formula	case	functional	remark	result
B in fcc Rh (at the Σ5 (001) twist GB)	1.38 solute atoms per nm²	r2SCAN meta-GGA	this method missed its lab check	segregation energy from its most stable site in bulk Rh (negative if bound) (most stable site) -0.96 eV
the gas-phase ion-pair formation e⁻ + TeBr3 → TeBr2⁺ + Br⁻ + e⁻	-	B2GP-PLYP-D3(BJ)//ωB97X-D3(BJ)	not checked against measurements	thermochemical threshold energy at 0 K 6.38 eV
clean TiN(100) vs. a-SiO2 with 4.1 OH/nm²	initial uptake of RuO4 after the inhibitor HCOOH (100 Pa; a layer with a one-molecule gap in each cell wherever it stays), precursor at 10 Pa	transition-state theory on r2SCAN+rVV10 (no better than guessing on published processes)	this method missed its lab check on sticking probabilities; first steps on ideal surfaces, not a film's selectivity; one patch of a glass that a learned potential made; the slab has a lower form; this approach missed its lab check on selectivity; uptake on SiO2 may be too low; uptake on TiN(100) may be too high	log10 of the uptake rate on TiN(100) over that on SiO2 (150 °C) 5.8; log10 of the uptake rate on TiN(100) over that on SiO2 (250 °C) 5.4; log10 of the uptake rate on TiN(100) over that on SiO2 (350 °C) 5.1
OH-terminated amorphous SiO2 (4.1 OH nm⁻²)	reaction O-H* + Ru(EtCp)(dmpd) → O-Ru(EtCp)* + Hdmpd (Ru(EtCp)(dmpd) = (2,4-dimethylpentadienyl)(ethylcyclopentadienyl)ruthenium) at a full inhibitor layer of (dimethylamino)trimethylsilane (bound by SiMe3(NMe2) + H* → SiC3H9* + C2H7N; 2.8 per nm²), 1.45 nm² cell	HSE06-D3(BJ)//r2SCAN+rVV10	not checked against measurements; one patch of a glass that a learned potential made; the slab has a lower form	reaction energy (from the separated reactants to the adsorbed products) 1.76 eV; reaction energy (from the separated reactants to the separated products) 1.43 eV
S adatom on freestanding monolayer 1T-SnS2	-	HSE06 hybrid DFT	not checked against measurements	formation energy when neutral (from α-S) 0.92 eV; formation energy when neutral (Sn-rich) 1.60 eV; formation energy when neutral (S-rich) 0.92 eV
oxidative addition reaction PtCl2(CO) + SiH2Cl2 → PtH(SiHCl2)Cl2(CO) in the gas phase	-	ωB97X-D3(BJ)	a species has a lower, rearranged form	Hirshfeld charge on the Pt in the product 0.34 e
interstitial O in amorphous In-Ga-Zn oxide (In:Ga:Zn = 1:3:2)	at a site where it rests at charge 0 as a peroxide ion, with O bonded to Ga at 1.87 Å, Zn at 2.03 Å, and O bonded to Zn at 2.13 Å, In at 2.20 Å	DD-PBE0	a learned potential made the glass; not checked against measurements, and a related check on crystals missed; a single hole may be bound too weakly; one site in one model	transition level below conduction band (-1/-2) 1.96 eV; transition level above valence band (-1/-2) 2.00 eV
hydroxyl-covered monoclinic HfO2(-111) with OH densities of 2.3 nm⁻² (terminal) and 2.3 nm⁻² (bridging)	surface Hf atom (bonded to 6 O, and to N of the adsorbate; 1.8 Å below the adsorbate-free surface's top heavy atom; one of 2 alike) beside the adsorbed product of the step O-Hf(NEtMe)3* + O3 → O-Hf(NEtMe)2(NMeCHMe-OOOH)* (earlier: Hf(NEtMe)4 binds at O-H and loses NEtMe as HNEtMe), coverage 0.76 per nm²	r2SCAN on r2SCAN+rVV10 geometries	the product may have lower forms	Bader charge of Hf (ground state) 2.64 e; Bader charge of Hf (with the core hole, counting its charge) 2.77 e; range of the initial-state Hf 4f7/2 shifts over the like atoms (highest less lowest) 0.07 eV